Computed values

Na6TiVO7 [Pc] / PBE+U / net spin moment 0.1 Bohr magnetons per atom
V3S4Se2 [No. 164] / r²SCAN / net spin moment 0.3 Bohr magnetons per atom
Cs2MoLiF6 [No. 225] / GGA-PBE / net spin moment 0.3 Bohr magnetons per atom
Li2MnO3 [No. 12] / LDA (remark: not the ground state; doubtful: it relaxed to a cell whose proportions differ from the given one's by over 8%) / net spin moment 0.3 Bohr magnetons per atom
CrCuTe2 [No. 123] / r²SCAN / net spin moment 0.9 Bohr magnetons per atom
CdMnS2 [No. 8] / r²SCAN0 / net spin moment 0.0 Bohr magnetons per atom
TiBiFe2O6 [R3] / LDA / net spin moment 0.0 Bohr magnetons per atom
VFe2Co [No. 123], [100] axis strained by +1.5%, remaining dimensions unchanged / LDA (remark: doubtful) / net spin moment 1.1 Bohr magnetons per atom
Fe3CoNi2 [No. 12], uniaxial strain ∥ [001]: +2% / GGA-PBEsol / net spin moment 1.8 Bohr magnetons per atom
CoMo3 [No. 71] / GGA-PBE (remark: not the ground state) / net spin moment 0.0 Bohr magnetons per atom
Sr2TiRuO6 [No. 87], uniaxial strain ∥ [001]: +3% / r²SCAN / net spin moment 0.2 Bohr magnetons per atom
TaNbCo4 [F-43m], -2.4% uniaxial strain along [001], other dimensions held / GGA-PBE / net spin moment 0.1 Bohr magnetons per atom